Simulation summary

At the harmonic transition-state theory on RPBE//rev-vdW-DF2 level, the H-transfer step from adsorbed BH2Cl to the Rh(111) surface, BH2Cl* → BHCl* + H* (remark: no saddle was found on the path; further bonds break past the saddle) shows a log10(k_f/s⁻¹) at 200 °C of 10.4, a log10(k_f/s⁻¹) at 300 °C of 11.0, a log10(k_f/s⁻¹) at 400 °C of 11.4 and a log10 of the fraction of gas-phase collisions with the surface that lead to reaction at 300 °C of 0.0.
According to harmonic transition-state theory on RPBE//rev-vdW-DF2, scission of surface-bound CHCHCC into surface-bound C2H2 and C2 on Mo(111) has a log10(k_f/s⁻¹) at 200 °C of 7.3, a log10(k_f/s⁻¹) at 300 °C of 8.3, a log10(k_f/s⁻¹) at 400 °C of 9.0 and a base-10 logarithm of the per-site reverse rate constant in s⁻¹ at 300 °C and unit coverages of 3.3.
At the harmonic transition-state theory on optB88-vdW//rev-vdW-DF2 level, the reaction Ir(CH2CHCH)(CO)3* → Ir(CO)3* + CH2CHCH* on Ir(211) (remark: the same calculation in rev-vdW-DF2 missed its lab check on barriers; the barrier may be far too high, as the path may not begin at the reactant's lowest pose; only an estimate, as no saddle converged) shows a log10(k_f/s⁻¹) at 200 °C of 7.0, a log10(k_f/s⁻¹) at 300 °C of 8.1, a log10(k_f/s⁻¹) at 400 °C of 9.0 and a base-10 logarithm of the per-site reverse rate constant in s⁻¹ at 300 °C and unit coverages of -5.1.
At the harmonic transition-state theory on RPBE//rev-vdW-DF2 level, the H-transfer step from adsorbed CH3NH to the Ru(10-15) surface, CH3NH* → CH2NH* + H* shows a log10(k_f/s⁻¹) at 200 °C of 7.2, a log10(k_f/s⁻¹) at 300 °C of 8.2, a log10(k_f/s⁻¹) at 400 °C of 8.9 and a base-10 logarithm of the per-site reverse rate constant in s⁻¹ at 300 °C and unit coverages of 7.0.